compound & symmetry & system & theory & net spin moment [μ_B/atom] \\
\hline
tetragonal VMnNaF$_6$ & No. 102 & +1% isotropic strain within the (001) plane & DFT (r2SCAN) & 0.78 \\